LDA (VWN) gives Ti2PtRe (P4/mmm) a DOS within ~0.2 eV of EF of 0.645 states/eV per atom and a mean carrier speed at the Fermi energy of 4.062 10⁵ m/s. r2SCAN+SOC gives Y2ZrInN (P4/mmm) a DOS within ~0.2 eV of EF of 0.589 states/eV per atom. r2SCAN meta-GGA predicts that LaCu5 (F-43m) has a DOS within ~0.2 eV of EF of 0.490 states/eV per atom, a direction-averaged ωp of 3.688 eV and a (ρλ)_avg over directions of 17.67 10⁻¹⁶ Ω m². DFT-LDA gives GaBAsSb (Pmm2) a DOS within ~0.2 eV of EF of 0.036 states/eV per atom. r2SCAN meta-GGA predicts that Mg2AgZn2Hg (C2/m) (+1.5% isotropic strain within the (001) plane) has a DOS within ~0.2 eV of EF of 0.258 states/eV per atom and a ⟨σ∥⟩ (tension positive) of 2.181 GPa. DFT (PBEsol) gives V2Au (C2/m) a DOS within ~0.2 eV of EF of 0.986 states/eV per atom, a G_VRH of 62.34 GPa, a Hill Young's modulus EH of 168.7 GPa, a νH of 0.353, a polycrystalline longitudinal sound velocity of 4.872 km/s and a vt (polycrystal) of 2.322 km/s. r2SCAN meta-GGA gives Tl3BiS4 (I4/mmm) a DOS within ~0.2 eV of EF of 0.428 states/eV per atom. HSE06 hybrid DFT predicts that Zr3NbSi4 (Pm) has a DOS within ~0.2 eV of EF of 0.351 states/eV per atom. SCAN+rVV10 predicts that CoSn2 (Fm-3m) (+1% (001) biaxial strain, out-of-plane dimension fixed) has a DOS within ~0.2 eV of EF of 0.562 states/eV per atom, a mean carrier speed at the Fermi energy of 5.832 10⁵ m/s, an elastic strain energy of 4.321 meV atom⁻¹ and a ⟨σ∥⟩ (tension positive) of 2.407 GPa. AM05 gives PtCdAgZn (P4mm) (same cell size and shape as PtAuAgZn) a DOS within ~0.2 eV of EF of 0.296 states/eV per atom. HSE06 hybrid DFT predicts that D022 VNi3 has a DOS within ~0.2 eV of EF of 0.353 states/eV per atom and a mean carrier speed at the Fermi energy of 4.606 10⁵ m/s. optB88-vdW gives CaZn2Ga3 (P6/mmm) a DOS within ~0.2 eV of EF of 0.372 states/eV per atom.